Computed values

Calculations on a free-standing (001) film of 4 cation layers cut from polar orthorhombic (Pca21) Hf0.5Zr0.5O2 (polar axis c, Hf and Zr in alternate planes, with 2 H2O taken up on each face per 26 Å² cell) with HSE06 on r2SCAN+rVV10 geometries (remark: this method missed its lab check; it may have no barrier to the lower form; sensitive to the arrangement of H; only metastable; the k-mesh can miss a band edge) yield an IE from the bulk valence band edge (P⁺ face) of 5.43 eV and a bulk-referenced IP on the negative side of the polarization of 6.08 eV.